First-principles data

Formula  Symmetry  Functional  Result
Zr$_{2}$PdZn  P4/mmm  r²SCAN  width of hyperbolic range 0.00 eV; mean interband ε2 from 800 to 2500 nm 39
Au5Zn4Sn  P4/mmm  r²SCAN  colour CIELAB (L*) 93; colour CIELAB (a*) -2; colour CIELAB (b*) 2; colour CIELAB (C*) 3